{"formula": "(101) surface of α-cristobalite SiO2 with 4.9 Q³ silanols/nm²", "case": "band of the Si-O stretch of OH bonded to In and Si (one mode per cell) at the reacting site after the step In-O-H* + HfCl4 → In-O-HfCl3* + HCl (earlier: InMe3 binds at O-H and loses Me as CH4, then H2O replaces the grafted group's Me with OH, releasing CH4 (twice)), 1.6 nm² cell", "xc": "r²SCAN+rVV10", "remark": "the product may have lower forms", "mean internuclear distance r of the bonds taking part in the stretch [Å]": 1.665, "axial component of the bond's Cartesian interatomic force constant [eV/Å²]": 19.9, "participation of the named motion in the band [%]": 73}